{"formula": "Hf1 Li2 Mo1 O6", "sg": "No. 146", "case": "ε_biax = +1.6% in the (0001) plane", "xc": "revPBE", "theoretical band gap [eV]": 2.98}
{"formula": "Bi1 Cu1 Pd1 Sn1", "sg": "No. 156", "case": "with the lattice vectors of AuCuSnBi", "xc": "LAK", "theoretical band gap [eV]": 0.00}